## annealed hcp Ru(11-20) surface with 3.8 randomly deposited Cl atoms per nm², mean of 2 samples, 80 Å² surface cell
r2SCAN results
remark: the samples are probably one ordered structure
mean Ru–Cl bond distance across the interface between added atoms and substrate: 2.38 Å